First-principles data

Crystal  Space group  Case  Theory  Remark  Result
Rb7Mo3O13  P-1  -  r²SCAN+U  -  B0 22 GPa
Rb4GeO3(O2)  P-1  -  DFT-HSE06  -  atomic volume 20.9 Å³/atom
Ca4PbO5  I4/m  -  DD-r²SCANH with spin-orbit coupling  -  calculated band gap 3.42 eV
Na3AgAl4O8  P-4  -  DFT-r2SCAN  -  formation energy from the elements -2.62 eV/atom
GaSiHS  Pnma  -  HSE06 with spin-orbit coupling where it matters, at 300 K  -  density of states effective mass of holes calculated with the HSE06 hybrid functional 0.85 m_0
Pt3Au3Zn2Al4  P-3m1  -  revTPSS  -  mass per unit volume 13.15 g cm⁻³; total density of states (TDOS) at EF 0.23 per eV per atom
CoNi3  P-3m1  -  DFT-r2SCAN  -  atomic volume 10.6 Å³/atom
ThPdSn  Pnma  non-spin-polarized  DFT-r2SCAN  -  mass per unit volume 10.65 g cm⁻³; cohesive energy (E_coh) 5.27 eV/atom; total density of states (TDOS) at EF 0.567 per eV per atom
ReI3  C2/m  -  DFT-HSE06  -  calculated smallest direct gap 1.12 eV; calculated band gap in the presence of spin-orbit coupling 1.12 eV
wurtzite BAs  P63mc  interstitial H  the study of a defect (r²SCAN, against HSE06's band edges)  -  ΔHf of the defect at EF = E_VBM + Eg/2 in its most favorable growth limit 2.64 eV
TlLaO3  P63cm  element: O, temperature: 1200, vacancies: 2  PET-MAD corrected by r²SCAN, by classical dynamics  from a line fitted to a curved Arrhenius plot  O diffusion activation energy Ea (2% of O sites vacant, MD with a DFT-corrected MLIP) 0.92 eV
GdZr7O15F  P1  -  DFT-r2SCAN  -  formation energy from the elements -3.76 eV/atom
IrPtZn2  Fm-3m  -  DFT-r2SCAN  -  elastic shear modulus 84.5 GPa; elastic modulus 225 GPa
HfTa3C4  Pm-3m  -  DFT-r2SCAN  -  atomic volume 11.4 Å³/atom
Ni2Pd5  I4/mmm  -  DFT-r2SCAN  -  mass per unit volume 11.21 g cm⁻³; formation energy with respect to competing phases 27 meV/atom; cohesive energy (E_coh) 4.25 eV/atom; total density of states (TDOS) at EF 1.09 per eV per atom
ordered Ta0.5Nb0.5C  P4/nmm  -  DFT-r2SCAN  -  elastic shear modulus 224 GPa; elastic modulus 547 GPa
Bi4Cu8O4S7  I4/mmm  -  r²SCAN+rVV10  -  formation energy from the elements -0.60 eV/atom
LaNi4  R-3m  -  DFT-r2SCAN  -  atomic volume 14.7 Å³/atom
ScZr5ZnSb  Pmm2  -  r²SCAN+rVV10  -  B0 98 GPa
Sc7Pd39BeSn8Si  Imm2  (011) slab  DFT-PBEsol  -  specific surface energy 1.50 J/m²
LiSnP  P63mc  -  DFT-HSE06  -  calculated smallest direct gap 1.82 eV
WNiP6  C2/m  -  DFT-r2SCAN  -  B0 120 GPa
ThCo4Pb  I-4m2  -  DFT-r2SCAN  -  atomic volume 16.4 Å³/atom
Ga3Zr8Si5Te8  P-4m2  (001) slab  DFT-PBEsol  -  workfunction 4.75 eV